Simulation summary

Pd2PtSn (P4/mmm), -4.5% biaxial strain in the (001) plane, other dimensions held; MACE-MPA-0 (machine-learned potential); lowest optical phonon at the zone centre (negative if imaginary) 115.7 cm⁻¹
post-perovskite MgGeO3, biaxial ε_∥ = -1%, (100) plane; PBEsol; lowest optical phonon at the zone centre (negative if imaginary) 121.9 cm⁻¹; mean electronic relative permittivity 3.998; long-wavelength refractive index (mean over directions) 1.999 [experimental value: unstrained MgGeO3 (phase not stated): refractive index 1.755 (at 589 nm, middle principal value)]